DFT results

At the WC level, TaMo5 (P2/m) (+2% uniaxial strain along [100]) shows a calculated energy band gap of 0.0 eV. At the HSE06+D3(BJ) level, alpha-Bi₂SeO₅ (+1.6% [001] uniaxial strain) shows a calculated energy band gap of 4.1 eV.